DFT results

## KZrS2 [R-3m]
MS2 results
near-Fermi-level density of states (DOS, window half-width ≈ 0.2 eV): 0.447 states/eV per atom
mean magnitude of the group velocity on the Fermi surface: 4.710 10⁵ m/s